Computed values

When ZnAl in Fd-3m (lattice fixed to that of LiAl) is calculated with DFT-PBEsol, the mean distance to the nearest neighbour is 2.737 Å and the mean distance from the Zn site to its 8 nearest neighbours is 2.737 Å.
When ordered Hf0.5Ti0.5O2 in I-4m2 is calculated with MACE-MPA-0 (machine-learned potential), the volume is 13.0 Å³ per atom.
We ran PET-MAD-S 1.6 (machine-learned potential) on CdZnSSe in R3m and found that its lowest optical phonon at the zone centre (negative if imaginary) is 49.17 cm⁻¹.
When ordered AlTe0.5Se0.5 in R3m is calculated with PBEsol+D3(BJ), the formation energy is -0.38 eV per atom.
When Mg2Cd4ZnSe7 in R3m (uniaxial strain ∥ [0001]: +3%, transverse dimensions constant) is calculated with PET-OMAD-S (machine-learned potential), the energy relative to the unstrained cell is 6.021 meV/atom and the uniaxial stress, positive in tension is 2.396 GPa.
We ran revPBE on Pt3NiSi4 in Pm and found that its density of states within about 0.2 eV of the Fermi level is 0.264 states/eV per atom.
When Ba2SbNbTe6 in P-3m1 is calculated with DFT-PBEsol, the volume is 33.5 Å³ per atom.
We ran Stillinger-Weber (force field) on Zn3S2Te in I-4m2 (biaxially strained by -4.5% in the (001) plane) and found that its energy relative to the unstrained cell is 39.86 meV/atom and its mean in-plane stress, positive in tension is -5.800 GPa.
When GeBiSbTe4 in R3m (biaxially strained by -1% in the (0001) plane) is calculated with DFT (LDA), the energy relative to the unstrained cell is 1.530 meV/atom and the mean in-plane stress, positive in tension is -0.815 GPa.
We ran DFT (r2SCAN) on Na2Au2TeSe in P4mm and found that its formation energy is -0.51 eV per atom.
When thortveitite-type Mg2As2O7 in C2/m (+2% uniaxial strain along [100], other dimensions held) is calculated with HSE06@PBE, the calculated smallest direct gap is 4.838 eV.
We ran PBE+D3(BJ) on ordered GaP0.2As0.8 in R3m and found that its volume is 22.7 Å³ per atom.